Relaxed structures from a DFT study of Fe on Ge's site at the Lomer edge dislocation in Ge (Fd-3m)

They can include metastable forms and reference structures, such as a clean host or a free molecule. Learned potentials proposed many of the starting structures, and made any amorphous part.

The defect in the dipole's cell (FeGe559, charge -2, net moment 4 μB), relaxed in r2SCAN:
560
Lattice="19.962 -20.1924 -2.0262 19.9653 20.1924 1.9898 0 0 16.0607" pbc="T T T"
Ge 30.609 -4.744 -0.18
Ge 34.803 -4.95 -0.051
Ge 27.789 -0.567 -0.07
Ge 33.433 -0.565 -0.076
Ge 20.048 -18.037 -0.019
Ge 22.151 -16.592 -0.021
Ge 18.174 -16.545 -0.014
Ge 20.492 -12.27 -0.019
Ge 24.503 -12.271 -0.023
Ge 16.587 -12.215 -0.015
Ge 12.658 -12.091 -0.012
Ge 10.645 -10.767 -0.01
Ge 14.661 -10.768 -0.013
Ge 18.559 -10.795 -0.016
Ge 22.501 -10.819 -0.022
Ge 26.568 -10.845 -0.026
Ge 8.648 -6.774 -0.008
Ge 12.643 -6.773 -0.012
Ge 16.52 -6.609 -0.014
Ge 20.398 -6.49 -0.019
Ge 24.44 -6.441 -0.026
Ge 28.59 -6.297 -0.023
Ge 32.63 -6.297 -0.024
Ge 10.645 -5.477 -0.01
Ge 6.784 -5.266 -0.008
Ge 14.507 -5.267 -0.012
Ge 18.356 -5.058 -0.018
Ge 22.339 -5.033 -0.023
Ge 26.415 -4.95 -0.043
Ge 9.4 -1.311 -0.01
Ge 11.892 -1.312 -0.01
Ge 5.638 -0.822 -0.004
Ge 15.653 -0.821 -0.015
Ge 1.607 -0.745 -0.002
Ge 19.686 -0.744 -0.017
Ge 23.727 -0.689 -0.024
Ge 37.494 -0.687 -0.039
Ge 30.611 -3.268 1.908
Ge 32.97 -1.96 1.947
Ge 19.678 -19.446 1.988
Ge 22.335 -15.158 1.987
Ge 18.359 -15.131 1.992
Ge 20.395 -13.697 1.989
Ge 24.424 -13.738 1.984
Ge 16.516 -13.586 1.993
Ge 10.645 -9.43 1.998
Ge 14.663 -9.427 1.994
Ge 18.561 -9.399 1.992
Ge 22.506 -9.365 1.985
Ge 26.573 -9.345 1.985
Ge 30.609 -9.329 1.978
Ge 8.632 -8.106 1.999
Ge 12.657 -8.105 1.996
Ge 16.587 -7.981 1.993
Ge 20.49 -7.92 1.988
Ge 24.506 -7.914 1.98
Ge 28.577 -7.826 1.97
Ge 10.646 -4.174 1.997
Ge 6.87 -3.904 2
Ge 14.423 -3.904 1.996
Ge 18.175 -3.64 1.99
Ge 22.161 -3.597 1.984
Ge 26.282 -3.492 1.97
Ge 34.938 -3.493 1.963
Ge 8.873 -2.6 1.998
Ge 12.419 -2.601 1.997
Ge 5.191 -2.22 2.003
Ge 16.1 -2.219 1.992
Ge 20.053 -2.155 1.989
Ge 24.079 -2.112 1.982
Ge 37.139 -2.11 1.966
Ge 28.249 -1.96 1.954
Ge 8.276 1.972 2.001
Ge 13.017 1.972 1.995
Ge 4.107 2.113 2.005
Ge 17.187 2.113 1.991
Ge 21.208 2.156 1.987
Ge 25.148 2.223 1.986
Ge 36.073 2.224 1.975
Ge 28.84 2.591 1.967
Ge 32.38 2.589 1.967
Ge 10.645 3.242 1.998
Ge 6.303 3.497 2.001
Ge 14.988 3.496 1.995
Ge 19.103 3.601 1.991
Ge 23.081 3.646 1.991
Ge 26.837 3.898 1.98
Ge 34.382 3.898 1.976
Ge 30.61 4.167 1.976
Ge 8.623 7.832 2
Ge 12.671 7.832 1.997
Ge 16.753 7.921 1.994
Ge 20.764 7.923 1.989
Ge 24.668 7.978 1.983
Ge 28.598 8.1 1.981
Ge 10.646 9.343 1.994
Ge 14.686 9.347 1.995
Ge 18.754 9.373 1.991
Ge 22.696 9.399 1.985
Ge 26.593 9.424 1.983
Ge 24.736 13.584 1.984
Ge 20.857 13.703 1.989
Ge 16.816 13.751 1.991
Ge 22.899 15.134 1.986
Ge 18.916 15.16 1.987
Ge 20.045 -18.039 3.997
Ge 18.168 -16.551 3.997
Ge 22.149 -16.594 3.993
Ge 20.493 -12.268 3.996
Ge 24.501 -12.273 3.993
Ge 16.586 -12.214 4.001
Ge 12.658 -12.092 4.003
Ge 10.645 -10.767 4.005
Ge 14.661 -10.768 4.002
Ge 18.559 -10.795 3.999
Ge 22.501 -10.818 3.993
Ge 26.567 -10.848 3.991
Ge 8.647 -6.774 4.007
Ge 12.643 -6.773 4.003
Ge 16.521 -6.609 4.001
Ge 20.399 -6.491 3.995
Ge 24.436 -6.448 3.99
Ge 28.565 -6.306 3.979
Ge 32.654 -6.307 3.977
Ge 10.645 -5.476 4.005
Ge 6.783 -5.266 4.007
Ge 14.508 -5.267 4.003
Ge 18.358 -5.058 3.998
Ge 22.34 -5.032 3.993
Ge 26.407 -4.95 3.983
Ge 34.811 -4.951 3.976
Ge 30.609 -4.76 3.961
Ge 9.399 -1.311 4.006
Ge 11.893 -1.312 4.005
Ge 5.635 -0.823 4.011
Ge 15.656 -0.821 3.999
Ge 1.601 -0.747 4.012
Ge 19.69 -0.747 3.997
Ge 23.733 -0.696 3.991
Ge 37.487 -0.695 3.976
Ge 27.836 -0.564 3.977
Ge 33.384 -0.563 3.97
Ge 7.864 0.555 4.009
Ge 13.426 0.555 4.002
Ge 3.759 0.693 4.012
Ge 17.532 0.695 3.998
Ge 21.576 0.747 3.994
Ge 25.609 0.823 3.991
Ge 35.612 0.824 3.979
Ge 29.362 1.31 3.983
Ge 31.856 1.31 3.983
Ge 10.646 4.778 4.006
Ge 6.437 4.959 4.009
Ge 14.856 4.959 4.003
Ge 18.921 5.035 3.999
Ge 22.897 5.061 3.997
Ge 26.75 5.262 3.987
Ge 34.47 5.261 3.983
Ge 30.611 5.469 3.985
Ge 8.594 6.311 4.006
Ge 12.697 6.311 4.004
Ge 16.83 6.454 4.002
Ge 20.86 6.496 3.998
Ge 24.738 6.607 3.991
Ge 28.614 6.769 3.989
Ge 32.606 6.77 3.985
Ge 14.683 10.847 4.006
Ge 18.75 10.827 3.999
Ge 22.694 10.795 3.993
Ge 26.593 10.764 3.991
Ge 24.668 12.211 3.991
Ge 16.749 12.278 3.996
Ge 20.764 12.273 3.995
Ge 12.678 12.366 3.993
Ge 19.095 16.596 3.995
Ge 23.081 16.552 3.994
Ge 21.203 18.037 3.994
Ge 19.678 -19.446 6.005
Ge 22.333 -15.16 6.002
Ge 18.358 -15.131 6.003
Ge 20.395 -13.697 6.002
Ge 24.421 -13.742 5.999
Ge 16.515 -13.586 6.009
Ge 10.645 -9.43 6.013
Ge 14.663 -9.427 6.009
Ge 18.562 -9.399 6.007
Ge 22.505 -9.366 6.001
Ge 26.575 -9.34 5.997
Ge 30.609 -9.33 5.995
Ge 8.632 -8.106 6.015
Ge 12.657 -8.105 6.011
Ge 16.588 -7.981 6.008
Ge 20.491 -7.919 6.004
Ge 24.505 -7.914 5.999
Ge 28.585 -7.816 5.996
Ge 10.646 -4.174 6.013
Ge 6.87 -3.904 6.015
Ge 14.423 -3.904 6.011
Ge 18.176 -3.64 6.005
Ge 22.162 -3.599 6.002
Ge 26.279 -3.495 5.998
Ge 34.941 -3.496 5.991
Ge 30.611 -3.248 5.994
Ge 8.873 -2.6 6.013
Ge 12.419 -2.601 6.012
Ge 5.19 -2.221 6.018
Ge 16.101 -2.219 6.007
Ge 20.054 -2.155 6.005
Ge 24.078 -2.11 6.002
Ge 37.14 -2.11 5.987
Ge 28.246 -1.964 5.998
Ge 32.973 -1.964 5.991
Ge 8.275 1.971 6.016
Ge 13.017 1.971 6.01
Ge 4.104 2.112 6.02
Ge 17.188 2.113 6.006
Ge 21.21 2.154 6.003
Ge 25.159 2.216 6
Ge 36.061 2.217 5.989
Ge 28.838 2.595 5.995
Ge 32.381 2.593 5.994
Ge 10.645 3.24 6.013
Ge 6.302 3.496 6.016
Ge 14.989 3.495 6.01
Ge 19.105 3.6 6.006
Ge 23.086 3.641 6.003
Ge 26.836 3.902 5.997
Ge 34.382 3.902 5.993
Ge 30.61 4.17 5.995
Ge 8.622 7.83 6.015
Ge 12.671 7.83 6.013
Ge 16.754 7.919 6.011
Ge 20.763 7.924 6.004
Ge 24.669 7.979 5.999
Ge 28.599 8.1 5.997
Ge 10.646 9.341 6.011
Ge 14.687 9.344 6.012
Ge 18.753 9.374 6.006
Ge 22.696 9.399 6.001
Ge 26.594 9.423 5.998
Ge 24.735 13.584 5.999
Ge 16.821 13.744 6.006
Ge 20.856 13.702 6.004
Ge 22.897 15.134 6.001
Ge 18.915 15.161 6.003
Ge 20.047 -18.038 8.013
Ge 22.15 -16.594 8.009
Ge 18.173 -16.546 8.009
Ge 20.492 -12.27 8.011
Ge 24.501 -12.273 8.004
Ge 16.587 -12.215 8.017
Ge 12.658 -12.091 8.019
Ge 10.645 -10.767 8.02
Ge 14.661 -10.768 8.017
Ge 18.559 -10.795 8.014
Ge 22.5 -10.819 8.009
Ge 26.567 -10.848 8.003
Ge 8.647 -6.774 8.022
Ge 12.643 -6.773 8.019
Ge 16.521 -6.609 8.016
Ge 20.399 -6.491 8.011
Ge 24.436 -6.448 8.009
Ge 28.565 -6.306 8.012
Ge 32.654 -6.307 8.01
Ge 10.644 -5.476 8.021
Ge 6.783 -5.266 8.023
Ge 14.508 -5.267 8.018
Ge 18.358 -5.058 8.014
Ge 22.34 -5.032 8.012
Ge 26.407 -4.95 8.013
Ge 34.811 -4.95 8.006
Ge 30.609 -4.76 8.027
Ge 9.399 -1.311 8.021
Ge 11.892 -1.312 8.02
Ge 5.635 -0.823 8.026
Ge 15.656 -0.822 8.015
Ge 1.601 -0.747 8.028
Ge 19.69 -0.747 8.014
Ge 23.733 -0.696 8.013
Ge 37.487 -0.695 7.998
Ge 27.836 -0.564 8.02
Ge 33.384 -0.563 8.012
Ge 7.864 0.555 8.024
Ge 13.426 0.555 8.017
Ge 3.758 0.693 8.028
Ge 17.532 0.695 8.013
Ge 21.576 0.747 8.011
Ge 25.608 0.823 8.01
Ge 35.612 0.824 7.999
Ge 29.363 1.31 8.007
Ge 31.856 1.31 8.006
Ge 10.646 4.777 8.021
Ge 6.437 4.958 8.024
Ge 14.856 4.958 8.017
Ge 18.922 5.033 8.013
Ge 22.897 5.061 8.008
Ge 26.75 5.261 8.007
Ge 34.47 5.261 8.002
Ge 30.611 5.468 8.005
Ge 8.594 6.31 8.022
Ge 12.697 6.309 8.019
Ge 16.832 6.451 8.016
Ge 20.86 6.496 8.01
Ge 24.739 6.607 8.006
Ge 28.614 6.769 8.005
Ge 32.606 6.77 8.001
Ge 18.751 10.826 8.015
Ge 22.694 10.795 8.008
Ge 26.593 10.764 8.006
Ge 14.681 10.852 8.018
Ge 24.668 12.212 8.006
Ge 16.75 12.278 8.016
Ge 20.763 12.274 8.011
Ge 12.67 12.376 8.019
Ge 19.095 16.594 8.013
Ge 23.08 16.552 8.01
Ge 21.202 18.037 8.01
Ge 19.682 -19.446 10.02
Ge 22.335 -15.158 10.017
Ge 18.358 -15.132 10.021
Ge 20.394 -13.698 10.018
Ge 24.423 -13.739 10.013
Ge 16.516 -13.587 10.024
Ge 10.645 -9.43 10.028
Ge 14.663 -9.427 10.024
Ge 18.561 -9.4 10.022
Ge 22.505 -9.366 10.016
Ge 26.573 -9.346 10.009
Ge 30.609 -9.33 10.011
Ge 8.632 -8.106 10.03
Ge 12.657 -8.105 10.026
Ge 16.587 -7.982 10.024
Ge 20.49 -7.92 10.02
Ge 24.505 -7.915 10.018
Ge 28.576 -7.827 10.021
Ge 10.646 -4.174 10.028
Ge 6.87 -3.904 10.03
Ge 14.422 -3.904 10.026
Ge 18.175 -3.64 10.021
Ge 22.161 -3.597 10.02
Ge 26.282 -3.493 10.025
Ge 34.937 -3.493 10.019
Ge 8.873 -2.6 10.028
Ge 12.418 -2.601 10.028
Ge 5.191 -2.22 10.034
Ge 16.1 -2.219 10.023
Ge 20.052 -2.155 10.022
Ge 24.079 -2.111 10.023
Ge 37.139 -2.111 10.007
Ge 28.248 -1.96 10.042
Ge 32.97 -1.96 10.036
Ge 8.275 1.971 10.031
Ge 13.017 1.971 10.025
Ge 4.106 2.112 10.035
Ge 17.186 2.113 10.021
Ge 21.207 2.155 10.019
Ge 25.147 2.223 10.014
Ge 36.072 2.224 10.003
Ge 28.84 2.59 10.023
Ge 32.38 2.589 10.022
Ge 10.645 3.24 10.028
Ge 6.303 3.496 10.031
Ge 14.988 3.496 10.025
Ge 19.104 3.6 10.021
Ge 23.081 3.646 10.014
Ge 26.837 3.898 10.013
Ge 34.382 3.898 10.009
Ge 30.61 4.167 10.013
Ge 8.622 7.83 10.029
Ge 12.671 7.83 10.026
Ge 16.754 7.919 10.022
Ge 20.764 7.923 10.018
Ge 24.668 7.978 10.015
Ge 28.598 8.1 10.012
Ge 10.646 9.341 10.03
Ge 14.687 9.344 10.024
Ge 18.754 9.373 10.022
Ge 22.696 9.399 10.016
Ge 26.593 9.423 10.013
Ge 24.735 13.584 10.014
Ge 16.821 13.744 10.026
Ge 20.856 13.702 10.02
Ge 22.897 15.134 10.017
Ge 18.915 15.161 10.022
Ge 30.611 -3.268 10.08
Ge 20.048 -18.036 12.027
Ge 22.151 -16.593 12.024
Ge 18.171 -16.549 12.028
Ge 20.492 -12.27 12.027
Ge 24.502 -12.272 12.021
Ge 16.587 -12.214 12.031
Ge 12.658 -12.091 12.034
Ge 10.645 -10.767 12.035
Ge 14.661 -10.768 12.032
Ge 18.559 -10.795 12.03
Ge 22.5 -10.819 12.024
Ge 26.567 -10.846 12.02
Ge 8.648 -6.774 12.037
Ge 12.643 -6.773 12.034
Ge 16.52 -6.609 12.031
Ge 20.398 -6.49 12.026
Ge 24.44 -6.442 12.024
Ge 28.589 -6.298 12.013
Ge 32.629 -6.296 12.012
Ge 10.644 -5.477 12.036
Ge 6.783 -5.266 12.038
Ge 14.507 -5.267 12.033
Ge 18.356 -5.058 12.029
Ge 22.338 -5.033 12.028
Ge 26.414 -4.95 12.039
Ge 34.803 -4.949 12.033
Ge 9.399 -1.311 12.036
Ge 11.892 -1.312 12.035
Ge 5.637 -0.822 12.041
Ge 15.653 -0.821 12.03
Ge 1.606 -0.745 12.043
Ge 19.685 -0.745 12.028
Ge 23.727 -0.689 12.028
Ge 37.493 -0.688 12.013
Ge 7.866 0.555 12.039
Ge 13.425 0.556 12.032
Ge 3.762 0.694 12.043
Ge 17.529 0.695 12.028
Ge 21.571 0.746 12.026
Ge 25.599 0.833 12.016
Ge 35.621 0.834 12.004
Ge 29.357 1.283 12.022
Ge 31.862 1.283 12.022
Ge 10.646 4.778 12.036
Ge 6.437 4.959 12.039
Ge 14.855 4.959 12.032
Ge 18.92 5.035 12.028
Ge 22.897 5.06 12.025
Ge 26.749 5.26 12.021
Ge 34.471 5.259 12.017
Ge 30.611 5.471 12.019
Ge 8.594 6.311 12.037
Ge 12.697 6.311 12.035
Ge 16.83 6.454 12.031
Ge 20.861 6.495 12.026
Ge 24.738 6.606 12.022
Ge 28.613 6.769 12.019
Ge 32.607 6.77 12.016
Ge 14.683 10.847 12.03
Ge 18.75 10.827 12.03
Ge 22.694 10.795 12.023
Ge 26.593 10.764 12.021
Ge 24.668 12.211 12.022
Ge 16.749 12.278 12.035
Ge 20.764 12.273 12.027
Ge 12.677 12.366 12.046
Ge 19.095 16.596 12.031
Ge 23.081 16.552 12.026
Ge 21.203 18.037 12.026
Ge 27.788 -0.566 12.065
Ge 33.432 -0.566 12.059
Ge 30.608 -4.744 12.168
Ge 19.683 -19.446 14.035
Ge 22.336 -15.158 14.032
Ge 18.359 -15.132 14.036
Ge 20.395 -13.698 14.034
Ge 24.424 -13.738 14.029
Ge 16.516 -13.587 14.039
Ge 10.645 -9.43 14.043
Ge 14.663 -9.427 14.04
Ge 18.562 -9.399 14.037
Ge 22.505 -9.365 14.031
Ge 26.576 -9.34 14.027
Ge 30.609 -9.322 14.025
Ge 8.632 -8.106 14.045
Ge 12.657 -8.105 14.041
Ge 16.587 -7.981 14.039
Ge 20.49 -7.919 14.035
Ge 24.505 -7.915 14.03
Ge 28.577 -7.816 14.026
Ge 10.646 -4.174 14.043
Ge 6.872 -3.904 14.045
Ge 14.421 -3.904 14.041
Ge 18.17 -3.639 14.036
Ge 22.15 -3.594 14.032
Ge 26.275 -3.45 14.028
Ge 34.945 -3.449 14.022
Fe 30.611 -3.099 14.025
Ge 8.874 -2.6 14.044
Ge 12.418 -2.601 14.043
Ge 5.194 -2.22 14.049
Ge 16.097 -2.219 14.038
Ge 20.045 -2.155 14.036
Ge 24.066 -2.116 14.032
Ge 37.153 -2.115 14.018
Ge 28.289 -2.002 14.028
Ge 32.93 -2 14.022
Ge 8.276 1.972 14.046
Ge 13.016 1.972 14.04
Ge 17.186 2.114 14.036
Ge 21.207 2.156 14.033
Ge 25.149 2.22 14.03
Ge 36.071 2.221 14.019
Ge 28.844 2.589 14.025
Ge 32.376 2.588 14.025
Ge 10.645 3.241 14.044
Ge 6.304 3.497 14.046
Ge 14.987 3.496 14.04
Ge 19.103 3.601 14.036
Ge 23.084 3.644 14.033
Ge 26.838 3.895 14.027
Ge 34.38 3.895 14.023
Ge 30.61 4.169 14.025
Ge 8.623 7.832 14.045
Ge 12.671 7.832 14.042
Ge 16.753 7.921 14.038
Ge 20.764 7.923 14.034
Ge 24.668 7.978 14.029
Ge 28.598 8.1 14.027
Ge 10.646 9.343 14.047
Ge 14.686 9.347 14.041
Ge 18.754 9.373 14.037
Ge 22.696 9.399 14.031
Ge 26.593 9.424 14.029
Ge 24.736 13.584 14.029
Ge 20.857 13.703 14.035
Ge 16.816 13.751 14.042
Ge 22.899 15.134 14.033
Ge 18.916 15.16 14.038
Ge 4.107 2.113 14.05
Ge 13.425 0.556 16.047
Ge 17.529 0.695 16.044
Ge 21.571 0.747 16.041
Ge 25.599 0.833 16.045
Ge 35.622 0.835 16.034
Ge 29.358 1.283 16.028
Ge 31.863 1.283 16.028
Ge 14.855 4.96 16.048
Ge 18.92 5.035 16.043
Ge 22.897 5.06 16.04
Ge 26.749 5.26 16.033
Ge 34.471 5.259 16.029
Ge 30.611 5.471 16.031
Ge 12.698 6.312 16.05
Ge 16.83 6.454 16.047
Ge 20.861 6.495 16.042
Ge 24.738 6.606 16.036
Ge 28.613 6.769 16.035
Ge 32.608 6.77 16.031
Ge 18.75 10.827 16.045
Ge 22.694 10.795 16.038
Ge 26.593 10.764 16.036
Ge 14.68 10.852 16.049
Ge 24.668 12.212 16.037
Ge 16.75 12.278 16.046
Ge 20.764 12.273 16.041
Ge 19.107 16.599 16.044
Ge 23.086 16.553 16.04
Ge 21.211 18.038 16.041
Ge 7.866 0.555 16.054
Ge 3.762 0.694 16.058
Ge 10.646 4.779 16.051
Ge 6.438 4.96 16.054
Ge 8.594 6.312 16.053
Ge 12.678 12.377 16.05
